First-principles data

harmonic transition-state theory on optB88-vdW//rev-vdW-DF2 run on elementary step MoOF₄* + * → MoOF₃* + F* on Mo(111) (remark: the same calculation in rev-vdW-DF2 missed its lab check on barriers; it probably has a faster way to split) finished: log10 k_fwd (s⁻¹) at 200 °C = 12.2, log10 k_fwd (s⁻¹) at 300 °C = 12.4, log10 k_fwd (s⁻¹) at 400 °C = 12.4, log10 of the reverse reaction rate per site in s⁻¹ at unit coverages and 300 °C = 1.5, log10 of the reaction probability per incident gas molecule at 300 °C = 0.0
harmonic transition-state theory on RPBE//rev-vdW-DF2 run on SiHN(C(CH₃)(NCH₃))(CH₃)* + H* formation from SiH₂N(C(CH₃)(NCH₃))(CH₃)* on a (101̄5)-oriented Ru surface finished: log10 k_fwd (s⁻¹) at 200 °C = 13.0, log10 k_fwd (s⁻¹) at 300 °C = 13.1, log10 k_fwd (s⁻¹) at 400 °C = 13.1, log10 of the reverse reaction rate per site in s⁻¹ at unit coverages and 300 °C = 7.9
harmonic transition-state theory on RPBE//rev-vdW-DF2 run on the reaction Rh(acac)(cod)* + O* → Rh(CH3C(O)CHC(CH2)O)(cod)* + OH* on Rh(111), acac: acetylacetonate, cod: 1,5-cyclooctadiene finished: log10 of the site-normalized forward rate constant in s⁻¹ at unit coverages, 200 °C = 3.0, log10 of the site-normalized forward rate constant in s⁻¹ at unit coverages, 300 °C = 4.7, log10 of the site-normalized forward rate constant in s⁻¹ at unit coverages, 400 °C = 5.9, log10 of the reverse reaction rate per site in s⁻¹ at unit coverages and 300 °C = 5.4